Simulation summary

gaseous NiH2 was studied in PW6B95-D3(BJ)//ωB97X-D3(BJ) (remark: a ground state's spin is unsure), where its energy of the singlet state with respect to the triplet state equals 4.3 kJ/mol.